DFT results

Task: estimate the OFR2 result for a neutral Au-on-Zn antisite in MgScAu4Zn2 (R-3m) (32-atom cell, from the pure elements) (remark: doubtful: it includes the strain energy of another functional's geometry).
Answer: formation enthalpy -0.2 eV